crystal, symmetry, functional, remark, result
cubic LiCl(100) grown on monoclinic SrSiO3(11-1), -, r²SCAN+rVV10 with HSE06 band edges, -, valence offset (film less substrate) 0.303 eV; conduction offset (film less substrate) 1.74 eV
GaAs0.3125Sb0.6875/In0.25Al0.75As heterojunction grown on In0.25Al0.75As(001), -, HSE06 + SOC, -, electron barrier from the first layer into the second 0.0815 eV; hole barrier from the first layer into the second 1.13 eV; computed first layer's gap 0.720 eV; computed second layer's gap 1.93 eV
Fm-3m Co2MnSi(110) on P4/mmm MnPt(110), -, r²SCAN+rVV10, -, work of separation 4.07 J/m²; shortest distance across 2.33 Å; contact potential 0.198 eV
P63/mmc Co(0001) on Fm-3m ScB12(111), -, r²SCAN+rVV10, -, shortest distance across 2.03 Å
cubic PbS(100) grown on orthorhombic PdSe2(001), -, r²SCAN+rVV10 with HSE06 band edges, -, valence offset (film less substrate) 0.354 eV
cubic Au(100)/cubic NaF(100), -, r²SCAN+rVV10 with HSE06 band edges, this method failed a lab check: a barrier's change between two metals on one substrate, electron barrier 4.96 eV; hole barrier 3.88 eV
Mg2LaSi2, P4/mmm, r2SCAN meta-GGA, -, volume 21.7 Å³ per atom
Ti2Ni8IrPtAl4, P4/mmm, GGA-PBEsol, -, computed band gap 0.00 eV